First-principles data

SbF3 [Ama2] | BSE on r2SCAN | linear dichroism at the F 1s absorption edge: 2.05 Mb | BSE core-exciton binding energy of the first F K-edge peak: 2.7 eV
lithium hexafluoroarsenate(V) (LiAsF6) [R-3] | BSE on r2SCAN | linear dichroism at the F 1s absorption edge: 0.10 Mb | BSE core-exciton binding energy of the first F K-edge peak: 4.7 eV
ordered Ba0.5Ca0.5F2 [Cmc2_1] | BSE on r2SCAN | linear dichroism at the F 1s absorption edge: 2.34 Mb | BSE core-exciton binding energy of the first F K-edge peak: 1.3 eV
rhombohedral NdOF [R-3m] | BSE on r2SCAN | linear dichroism at the F 1s absorption edge: 0.98 Mb | BSE core-exciton binding energy of the first F K-edge peak: 0.8 eV
BaAgSeF [P4/nmm] | BSE on r2SCAN | linear dichroism at the F 1s absorption edge: 0.50 Mb | BSE core-exciton binding energy of the first F K-edge peak: -0.6 eV
Rb3RhF6 [Fm-3m] | BSE on r2SCAN | linear dichroism at the F 1s absorption edge: 0.00 Mb | BSE core-exciton binding energy of the first F K-edge peak: 4.4 eV
Br2F4GeRb2 [I4/mmm] | BSE on r2SCAN | linear dichroism at the F 1s absorption edge: 2.24 Mb | BSE core-exciton binding energy of the first F K-edge peak: 3.0 eV
cubic rubidium magnesium trifluoride | BSE on r2SCAN | linear dichroism at the F 1s absorption edge: 0.00 Mb | BSE core-exciton binding energy of the first F K-edge peak: 0.4 eV
BBaFO3Zn [P-6] | BSE on r2SCAN | linear dichroism at the F 1s absorption edge: 1.59 Mb | BSE core-exciton binding energy of the first F K-edge peak: 0.2 eV
F7K3Si [P4/mbm] | BSE on r2SCAN | linear dichroism at the F 1s absorption edge: 0.76 Mb | BSE core-exciton binding energy of the first F K-edge peak: 0.8 eV
AlF6LiMg [P321] | BSE on r2SCAN | linear dichroism at the F 1s absorption edge: 0.73 Mb | BSE core-exciton binding energy of the first F K-edge peak: 0.7 eV
LiSnF3 [P21/c] | BSE on r2SCAN | linear dichroism at the F 1s absorption edge: 2.28 Mb | BSE core-exciton binding energy of the first F K-edge peak: 2.1 eV
ordered Cs0.5Na0.5F [P4/nmm] | BSE on r2SCAN | linear dichroism at the F 1s absorption edge: 2.15 Mb | BSE core-exciton binding energy of the first F K-edge peak: 0.8 eV
yttrium sulfide fluoride (YSF) [P6_3/mmc] | BSE on r2SCAN | linear dichroism at the F 1s absorption edge: 2.49 Mb | BSE core-exciton binding energy of the first F K-edge peak: 0.3 eV
thallium(I) hexafluoroantimonate (TlSbF6) [R-3m] | BSE on r2SCAN | linear dichroism at the F 1s absorption edge: 0.56 Mb | BSE core-exciton binding energy of the first F K-edge peak: 3.9 eV
F6Mg2Sn [P-31m] | BSE on r2SCAN | linear dichroism at the F 1s absorption edge: 0.28 Mb | BSE core-exciton binding energy of the first F K-edge peak: 1.7 eV
F8Mg3Na2 [Cmcm] | BSE on r2SCAN | linear dichroism at the F 1s absorption edge: 2.17 Mb | BSE core-exciton binding energy of the first F K-edge peak: 0.9 eV